We ran PBEsol ΔSCF on r2SCAN+rVV10 geometries on a surface Ti atom (bonded to 3 N, and to O of the adsorbate; 0.7 Å above the adsorbate-free surface's top heavy atom) beside adsorbed atomic O on (111) surface of TiN with a full NH overlayer where the next nitrogen layer would lie (coverage 1.08 × 10¹⁴ cm⁻²) (remark: its lab check passed, but had no case like this; an idealized termination; its calibration, in a metal, may not carry over; a bond of the surface opens) and found that its Ti 2p3/2 binding energy (referenced to the Fermi level, calibrated to one measured line) is 454.97 eV.